Compound & Case & Method & Result \\
\hline
gaseous BiCl2(NHtBu) & - & PBE0-D3(BJ) & shortest Bi-Cl distance (centre to ligand) 2.439 Å; longest Bi-Cl distance (centre to ligand) 2.480 Å; Bi-N distance (centre to ligand) 2.090 Å; intrinsic atomic orbital charge on the central Bi 1.14 e; Bader charge on the central Bi 1.54 e \\
gaseous BiCl3⁺ & doublet, cation of: bismuth trichloride & ωB97X-D3(BJ) & shortest Bi-Cl distance (center to ligand) 2.336 Å; longest Bi-Cl distance (center to ligand) 2.493 Å; smallest Cl-Bi-Cl angle 63 degrees; largest Cl-Bi-Cl angle 97 degrees \\